First-principles data

formula & system & functional & remark & result \\
\hline
amorphous SiO$_{2}$ surface with an OH density of 4.1 nm⁻² & reaction [C2H5O]* + MoO2Cl2 → Cl* + [C2H5O]MoO2Cl at a full inhibitor layer of ethanol (bound by EtOH + OH* → C2H5O* + H2O; 3.4 per nm²), cell footprint 1.45 nm², gas pressure set to 10 Pa & transition-state theory on r²SCAN+rVV10 & not checked against measurements; an unconfirmed saddle; one patch of a glass that a learned potential made; the slab has a lower form; with estimated vibrations & log10(net TOF / s⁻¹) at 250 °C, without competing reactions -6.4; log10(net TOF / s⁻¹) at 400 °C, without competing reactions -5.2; log10(net TOF / s⁻¹) at 550 °C, without competing reactions -4.4 \\
a-Si$_{3}$N$_{4}$ with 4.3 NH$_{2}$/nm² and 4.3 NH/nm² & reaction Mo(MeCp)(CO)2(NO) → Mo(MeCp)(CO)(NO)* + CO (Mo(MeCp)(CO)2(NO) = dicarbonyl(methylcyclopentadienyl)(nitrosyl)molybdenum) at a full inhibitor layer of acetic acid (bound by AcOH + NH2* → C2H3O2* + NH3; 4.3 per nm²), cell footprint 1.16 nm², gas pressure set to 10 Pa & transition-state theory on HSE06-D3(BJ)//r²SCAN+rVV10 & not checked against measurements; an unconfirmed saddle; its edge-sharing tetrahedra may be unusually reactive; one patch of a glass that a learned potential made; the slab has a lower form; with estimated vibrations & log10(net TOF / s⁻¹) at 150 °C, without competing reactions -25.5; log10(net TOF / s⁻¹) at 250 °C, without competing reactions -20.9; log10(net TOF / s⁻¹) at 350 °C, without competing reactions -17.8 \\
amorphous HfO$_{2}$ surface with an OH density of 6.7 nm⁻² & reaction O-H* + Ru(EtCp)2 → O-Ru(EtCp)* + EtCpH (Ru(EtCp)2 = bis(ethylcyclopentadienyl)ruthenium) at a full inhibitor layer of aniline (bound by aniline + OH* → C6H6N* + H2O; 4.2 per nm²), less one molecule per cell,, cell footprint 1.19 nm², gas pressure set to 10 Pa & transition-state theory on r²SCAN+rVV10 & not checked against measurements; no saddle was found; one patch of a glass that a learned potential made; the products lie above the transition state; with estimated vibrations & log10(net TOF / s⁻¹) at 150 °C, without competing reactions -14.9; log10(net TOF / s⁻¹) at 250 °C, without competing reactions -11.4; log10(net TOF / s⁻¹) at 350 °C, without competing reactions -9.1 \\
clean W(110) & reaction Hf(OtBu)4 → C16H35HfO4* + H* (by C-H scission; Hf(OtBu)4 = tetrakis(tert-butoxo)hafnium) at a full inhibitor layer of bis(dimethylamino)dimethylsilane (bound by SiMe2(NMe2)2 → SiC4H12N* + C2H6N*; 1.3 per nm²), less one molecule per cell,, cell footprint 1.48 nm², gas pressure set to 10 Pa & transition-state theory on rev-vdW-DF2//r²SCAN+rVV10 & not checked against measurements; assumes that the H is carried off; crowded by its periodic images; with estimated vibrations & log10(net TOF / s⁻¹) at 150 °C, without competing reactions -5.9; log10(net TOF / s⁻¹) at 250 °C, without competing reactions -6.2; log10(net TOF / s⁻¹) at 350 °C, without competing reactions -6.3 \\